According to PBE, the (110) face of tetragonal CaSrPBr in P4/mmm (film thickness 9.2 Å) has a theoretical smallest direct gap of 0.750 eV.
At the r2SCAN level, O substituting for N in h-ScN in P63/mmc (1 in 16) shows a substitutional energy of -2.63 eV.
At the LDA level, a (110) film of VCoSi (about 12 Å thick (on the ordered crystal's own axes), with Ti for the outermost Si) shows a magnetic moment per atom of 0.00 μ_B/atom.
At the LDA level, a 2D sheet of rhombohedral BiSbSeTe₂ in R3m (1L) (remark: doubtful: it includes the strain energy of another functional's geometry) shows a formation energy per atom of -0.16 eV/atom.
At the PBEsol level, a Br substitutional on Te (Br_Te) (3-fold site) in rhombohedral Bi₂Al₂Te₃ in R-3m (1/12 substitution) shows an a-axis lattice constant of 4.070 Å, a lattice constant c of 42.00 Å, an avg. dopant–NN distance (3 neighbors) of 2.755 Å and a relative change in mean atomic volume of 0.678 %.
At the r2SCAN level, the (100) surface of IrPd2NiGe2 in P4/nmm (5.6 Å film) shows a N(E) within ~0.2 eV of EF of 0.509 states/eV per atom.
At the HSE06@PBE level, a 2D sheet of monoclinic MoWO₆ in Pm (2-layer-thick film) (remark: doubtful) shows a CBM depth below vacuum of 6.54 eV.
According to LDA, an In substitutional on Si (In_Si) (site 1 of 8) in monoclinic Si₈C₇Ge in Pm (1/16 substitution) (remark: doubtful: it includes the strain energy of another functional's geometry) has a substitutional energy of 1.19 eV.
At the LDA level, the (001) face of monoclinic YLaO₃ in C2/m (film thickness 17.2 Å) shows a specific surface energy of 0.93 J m⁻².
According to PET-OMAD-S (machine-learned potential), the (001) face of orthorhombic NbTa₂Ge₆ in C222 (film thickness 20.3 Å) has a specific surface energy of 1.75 J m⁻².
According to LDA (VWN), epsilon-InAu₃ has a N(E) within ~0.2 eV of EF of 0.316 states/eV per atom.
According to LDA, CdHgMgZnSe4 in Aem2 has a hole effective mass (harmonic mean over directions) of 0.163 m0.
According to PBE, NaSc3HgSb4 in P-43m has an atomic volume of 34.0 Å³ per atom.
At the PET-OMat-S+D3(BJ) (machine-learned potential) level, a Sn substitutional on Ge (Sn_Ge) in orthorhombic Ba₂Ge in Pnma (1/8 substitution) shows a substitutional energy of -0.31 eV.
At the PBEsol level, the (11-20) face of hexagonal TiHfN₂ in P-6m2 (film thickness 7.6 Å) shows a N(E) within ~0.2 eV of EF of 0.616 states/eV per atom.
At the PBEsol level, the (100) surface of KO3Cl in Pnma (13.8 Å film) shows a CBM depth below vacuum of 1.20 eV.
Experiment gives CdTe (F-43m) a formation enthalpy of -24.3 kcal/mol (sphalerite). According to PBE, zinc blende CdTe has a formation energy per atom of -0.46 eV/atom.
According to PBE+D3(BJ), a 2D sheet of monoclinic ZnMgBr₄ in P2/m (2-layer-thick film) has a CBM depth below vacuum of 3.65 eV.
At the PBEsol level, the (110) face of double perovskite OsLiBa₂O₆ (film thickness 8.6 Å) shows an average nearest-neighbor distance of 2.054 Å, a geometric slab thickness excluding atomic radii of 8.183 Å and a shortest nearest-neighbor distance of 1.796 Å.
According to LDA, rhombohedral MgNSe₃ in R-3 (remark: doubtful: it includes the strain energy of another functional's geometry) has a formation energy per atom of -0.08 eV/atom.
According to PW91, the (100) face of tetragonal CoFeCaAs₂ in I-4m2 (film thickness 7.8 Å) (remark: doubtful) has a work function Φ of 4.21 eV.
According to MACE-MPA-0 (machine-learned potential), monoclinic Al₅P₃Sb₂ in C2 has an atomic volume of 23.8 Å³ per atom.
At the r2SCAN level, a N substitutional on O (N_O) (site 3 of 3) in Ruddlesden–Popper V₂Sr₃O₇ (dopant: N, 14.3%) (remark: doubtful: the average over energy may be far from the value at the Fermi level itself, and can even change the other way) shows a N(E) within ~0.4 eV of EF of 0.165 states/eV per atom.
At the LAK level, Sc substituting for Zr (site 1 of 2) in Zr2TaNbN4 in Pmm2 (12.5% Sc) shows a N(E) within ~0.4 eV of EF of 0.327 states/eV per atom.